Calculated properties

Task: estimate the MACE-MPA-0 (machine-learned potential) result for Cd₃ZnSe₃Te [Cm] (+1.5% uniaxial deformation along [100], cell otherwise fixed) (remark: without LO-TO splitting).
Answer: highest zone-center phonon frequency 168 cm⁻¹

Q: What does r²SCAN give for Ba₂MgS₃ [P-3m1]?
A: The density is 4.004 g/cm³, the mean distance to the nearest neighbour is 2.964 Å, the lattice constant a is 4.245 Å, the lattice constant c is 10.50 Å and the mean distance from the Ba site to its 6 nearest neighbours is 3.135 Å.

Q: What does GGA-PBEsol give for Na₂In₃Cl₅ [C2/m]?
A: The static dielectric constant is 25.1.

Task: estimate the Stillinger-Weber (force field) result for Hg₆ZnS₂Se₅ [R3m] (under +2.25% shear between [0001] and [1-100]) (remark: without LO-TO splitting).
Answer: highest zone-center phonon frequency 340 cm⁻¹